DFT results

HK₃O₈Se₂ (space group C2/c) by r²SCAN => distance to the next valence band 0.01 eV
C2H9N5O7 (space group P-1) by r2SCAN+rVV10 => distance to the next valence band 0.06 eV
LaO₃Y (space group Imma) by r²SCAN => distance to the next valence band 0.26 eV
CeK₂S₃ (space group C2/m) by r2SCAN+rVV10 => distance to the next valence band 0.00 eV
C₁₄H₁₈O₃ (space group P2₁) by r2SCAN+rVV10 => distance to the next valence band 0.00 eV
C₁₄H₁₅AlBCl₄NO₂ (space group P1̄) by r2SCAN+rVV10 => distance to the next valence band 0.21 eV
As₂Na₃Tl (space group Ibam) by r2SCAN+rVV10 => distance to the next valence band 0.00 eV
C17H18N2O (space group P-1) by r2SCAN+rVV10 => distance to the next valence band 0.04 eV
Cs₃H₁₅N₄ (space group I4̄3d) by r²SCAN => distance to the next valence band 0.00 eV
I₈K₃Rb₃Sr (space group R3̄m) by r2SCAN+rVV10 => distance to the next valence band 0.00 eV
BaO₂Pb₂Te (space group P2₁/m) by r2SCAN+rVV10 => distance to the next valence band 0.00 eV
AuRb₃Sn₄ (space group Pmmn) by r²SCAN => distance to the next valence band 0.00 eV
Cl₃Y₂ (space group C2/m) by r2SCAN+rVV10 => distance to the next valence band 0.24 eV
As₂Na₂SrZn (space group Pmc2₁) by r²SCAN => distance to the next valence band 0.07 eV
MgGaF5 (space group Immm) by r²SCAN => distance to the next valence band 0.28 eV
BaPb₂Rb₂S₄ (space group C2/m) by r2SCAN+rVV10 => distance to the next valence band 0.56 eV